Calculated properties

Calculations on Al(CH₃)₂F on Mo(321) with rev-vdW-DF2 yield a zero-point energy change on adsorption of -0.01 eV, a net Bader charge on the adsorbate of -0.32 e, a work function change on adsorption (one adsorbate per 1.11 nm²) of -0.21 eV and a highest harmonic wavenumber of the adsorbate of 3000 cm-1.
With rev-vdW-DF2, we obtain for RuO₂ on Ru(101̄1) a zero-point energy change on adsorption of 0.05 eV, a net Bader charge on the adsorbate of -1.23 e, a work function change on adsorption (one adsorbate per 0.93 nm²) of -0.08 eV and a highest harmonic wavenumber of the adsorbate of 568 cm-1.
With rev-vdW-DF2, we obtain for CH4 adsorbed on Si/Ti-terminated C54-TiSi2(131) (axes a < b < c) a zero-point energy change on adsorption of 0.04 eV, a net Bader charge on the adsorbate of -0.02 e, a work function change on adsorption (one adsorbate per 1.11 nm²) of -0.37 eV and a highest harmonic wavenumber of the adsorbate of 3081 cm-1.
Calculations on NO* on Si-terminated t-WSi₂(112) with rev-vdW-DF2 (remark: the surface itself rearranges) yield a zero-point energy change on adsorption of 0.06 eV, a net Bader charge on the adsorbate of -2.24 e, a work function change on adsorption (one adsorbate per 1.24 nm²) of 0.15 eV and a highest harmonic wavenumber of the adsorbate of 757 cm-1.
With rev-vdW-DF2, we obtain for SiClI₃ adsorbed on the Si-terminated Mo₅Si₃(110) surface (remark: some starts fell apart, so it may be short-lived) a zero-point energy change on adsorption of 0 eV, a net Bader charge on the adsorbate of -0.57 e, a work function change on adsorption (one adsorbate per 1.01 nm²) of -0.13 eV and a highest harmonic wavenumber of the adsorbate of 442 cm-1.
Calculations on SiH₂Cl₂ adsorbed on the Si-terminated CoSi₂(111) surface with rev-vdW-DF2 yield a zero-point energy change on adsorption of 0.02 eV, a net Bader charge on the adsorbate of -0.04 e, a work function change on adsorption (one adsorbate per 1.12 nm²) of -0.17 eV and a highest harmonic wavenumber of the adsorbate of 2212 cm-1.
With rev-vdW-DF2, we obtain for Al(acetylacetonate)I2/RhAl(110) (Al/Rh-terminated) (acac: acetylacetonate) (remark: an adsorbate has partly split; some starts fell apart, so it may be short-lived) a zero-point energy change on adsorption of 0.01 eV, a net Bader charge on the adsorbate of 0.57 e, a work function change on adsorption (one adsorbate per 1.77 nm²) of -1.20 eV and a highest harmonic wavenumber of the adsorbate of 3126 cm-1.
With rev-vdW-DF2, we obtain for the SiH₂I₂ adsorbate on a Mo/Si-terminated (110) slab of tetragonal MoSi₂ a zero-point energy change on adsorption of -0.05 eV, a net Bader charge on the adsorbate of -0.58 e, a work function change on adsorption (one adsorbate per 1.25 nm²) of 0.13 eV and a highest harmonic wavenumber of the adsorbate of 2093 cm-1.
Calculations on Rh(111) with adsorbed cyclo-CH₂CH₂CH₂CH₂CH₂CH₂CHCH with rev-vdW-DF2 yield a zero-point energy change on adsorption of -0.01 eV, a net Bader charge on the adsorbate of 0.01 e, a work function change on adsorption (one adsorbate per 1.01 nm²) of -1.09 eV and a highest harmonic wavenumber of the adsorbate of 2978 cm-1.
Calculations on SiCl₃F/PtSi(011), Si-terminated, axes b < a < c with rev-vdW-DF2 yield a zero-point energy change on adsorption of 0.02 eV, a net Bader charge on the adsorbate of -0.04 e, a work function change on adsorption (one adsorbate per 1.58 nm²) of 0.04 eV and a highest harmonic wavenumber of the adsorbate of 897 cm-1.
With rev-vdW-DF2, we obtain for CH₃CH(CH₃)NHCCH on Co/Si-terminated CoSi(100) a zero-point energy change on adsorption of 0.09 eV, a net Bader charge on the adsorbate of -0.61 e, a work function change on adsorption (one adsorbate per 1.17 nm²) of -1.07 eV and a highest harmonic wavenumber of the adsorbate of 3328 cm-1.
Calculations on NHNH adsorbed on Ir(111) with rev-vdW-DF2 yield a zero-point energy change on adsorption of 0.09 eV, a net Bader charge on the adsorbate of -0.17 e, a work function change on adsorption (one adsorbate per 1.03 nm²) of -1.18 eV and a highest harmonic wavenumber of the adsorbate of 3341 cm-1.